Simulation summary

adsorbate-free Ge(100) with buckled Ge-Ge dimers in a p(2×2) arrangement, surface Ge atom (bonded to 3 Ge, and to C of the adsorbate; 0.4 Å below the adsorbate-free surface's top heavy atom) beside intact adsorbed hexafluorobutadiene, coverage 0.78 per nm² by r²SCAN ΔSCF on r²SCAN+rVV10 geometries (remark: its lab check passed, but had no case like this; a 3p hole stands in for the 3d one) → Ge 3d5/2 BE (vs. E_vac of the adsorbate-free surface, one-point calibration to experiment) 33.53 eV, Ge 3d5/2 relative binding energy (substrate line set to zero) -0.27 eV, initial-state Ge 3d5/2 chemical shift referenced to the substrate signal -0.39 eV, Ge 3d5/2 final-state shift vs. the substrate line 0.12 eV
pristine Si0.5Ge0.5(100) with buckled dimers in a p(2×2) arrangement, surface Ge atom (bonded to 3 Si, and to C of the adsorbate; 0.5 Å below the adsorbate-free surface's top heavy atom) beside intact adsorbed RuCp2, coverage 0.82 per nm² by PBEsol ΔSCF on r²SCAN+rVV10 geometries (remark: its lab check passed, but had no case like this; one random arrangement of the alloy; partly dissociated, with a bond stretched by over 18%; a 3p hole stands in for the 3d one) → Ge 3d5/2 BE (vs. E_vac of the adsorbate-free surface, one-point calibration to experiment) 33.90 eV, Ge 3d5/2 relative binding energy (substrate line set to zero) -0.02 eV